With PBEsol, we obtain for HfNb2C3 (space group P-3m1, no. 164) a near-Fermi-level density of states (DOS, window half-width ≈ 0.2 eV) of 0.305 states/eV per atom, a G_VRH of 211.1 GPa, an isotropic Young's modulus in the Voigt–Reuss–Hill (VRH) scheme of 511.5 GPa, an elastic constant C11 of 562.2 GPa, an elastic constant C12 of 137.9 GPa and an elastic constant C13 of 181.5 GPa.
Calculations on Ti2AlSiGe (space group Imm2) (on the lattice of Hf2AlSiGe) with r2SCAN+SOC yield a near-Fermi-level density of states (DOS, window half-width ≈ 0.2 eV) of 0.646 states/eV per atom.
Calculations on Ti2In (space group Cmcm) with optB88-vdW yield a near-Fermi-level density of states (DOS, window half-width ≈ 0.2 eV) of 1.102 states/eV per atom.
Calculations on NbAu (space group P4/nmm, no. 129) with optB88-vdW yield a near-Fermi-level density of states (DOS, window half-width ≈ 0.2 eV) of 0.850 states/eV per atom and a ⟨vF⟩ of 4.810 10⁵ m/s.
Calculations on LaSiAl (space group P6_3/mmc, no. 194) with vdW-DF-cx (remark: doubtful) yield a near-Fermi-level density of states (DOS, window half-width ≈ 0.2 eV) of 0.256 states/eV per atom.
Calculations on BaSrZn2Sn2 (space group P-3m1) with r2SCAN yield a near-Fermi-level density of states (DOS, window half-width ≈ 0.2 eV) of 0.196 states/eV per atom.
With LDA (VWN), we obtain for ZnNi2Sb (space group Fm-3m, no. 225) (lattice parameters set to MgNi2Sb values) a near-Fermi-level density of states (DOS, window half-width ≈ 0.2 eV) of 0.394 states/eV per atom, a ⟨vF⟩ of 6.200 10⁵ m/s and a max. atomic spin moment ms of 0.000 μ_B.
Calculations on Rb2AlF6 (space group P-3m1, no. 164) with HSE06 yield a near-Fermi-level density of states (DOS, window half-width ≈ 0.2 eV) of 1.117 states/eV per atom.
With r2SCAN+rVV10, we obtain for Hf3Te5Se (space group R3) (on the lattice of Ti3Te5Se) a near-Fermi-level density of states (DOS, window half-width ≈ 0.2 eV) of 0.265 states/eV per atom.
With LDA, we obtain for HfAgNiCu (space group Pmmm) (on the lattice of HfRhNiCu) a near-Fermi-level density of states (DOS, window half-width ≈ 0.2 eV) of 1.201 states/eV per atom, a ⟨vF⟩ of 2.575 10⁵ m/s and a max. atomic spin moment ms of 0.000 μ_B.
With r2SCAN+rVV10, we obtain for Lu4Ti2MgZnN2 (space group I4/mmm, no. 139) a near-Fermi-level density of states (DOS, window half-width ≈ 0.2 eV) of 0.745 states/eV per atom.
Calculations on Hf2AuC (space group R3m, no. 160) (lattice parameters set to Nb2AuC values) with rev-vdW-DF2 yield a near-Fermi-level density of states (DOS, window half-width ≈ 0.2 eV) of 0.809 states/eV per atom and a ⟨vF⟩ of 3.193 10⁵ m/s.
Calculations on TaSe2 (space group R-3m, no. 166) (uniaxial strain ε = -1.5% along [11-20]) with rVV10 yield a near-Fermi-level density of states (DOS, window half-width ≈ 0.2 eV) of 0.567 states/eV per atom, a ⟨vF⟩ of 4.805 10⁵ m/s, an E_strained − E_unstrained of 1.834 meV per atom and a uniaxial stress (tension positive) of -1.716 GPa.
Calculations on MgNi2Al (space group P4/mmm, no. 123) with LAK yield a near-Fermi-level density of states (DOS, window half-width ≈ 0.2 eV) of 0.558 states/eV per atom and a ⟨vF⟩ of 4.850 10⁵ m/s.
With r2SCAN, we obtain for GaAlNSb (space group R3m, no. 160) a near-Fermi-level density of states (DOS, window half-width ≈ 0.2 eV) of 0.197 states/eV per atom.
Calculations on WPtCu (space group P4/nmm, no. 129) (+1% (110) biaxial strain) with HISS+SOC yield a near-Fermi-level density of states (DOS, window half-width ≈ 0.2 eV) of 0.294 states/eV per atom, an E_strained − E_unstrained of 2.178 meV per atom and a mean in-plane stress (negative in compression) of 2.461 GPa.